Q: What does PBEsol (partly with r2SCAN force constants) + T-matrix and Boltzmann transport give for calcium at the carbon position in 4H-CSi (space group P63mc) (4H polytype, hexagonal (h) C site, charge +3, 1 unpaired electron, Ca relaxed off the site, no free-carrier scattering, 1e20 defects/cm³, averaged over directions) (remark: the same calculation in r2SCAN missed its lab check on dopants that give free carriers; the defect's scattering is probably a little low; leaves out scattering by the defect's spin or reorientation; may not be converged in the phonon mesh; rough, as its electronic state depends on the k-points)?
A: The κ_lat at 300 K with boundary scattering (L = 20 nm) is 20.6 W/m·K, the κ_lat at 300 K with boundary scattering (L = 100 nm) is 38.3 W/m·K and the κ_lat at 300 K with boundary scattering (L = 1000 nm) is 60.3 W/m·K.